rock-salt calcium oxide (space group Fm-3m), interstitial sulfur atom; the study of a defect (r2SCAN, against HSE06's band edges); energy of formation of the defect with the Fermi energy at the gap centre, in the growth limit that favours it 5.18 eV; interstitial E_f at EF = Eg/2 (elemental chemical potential) 4.34 eV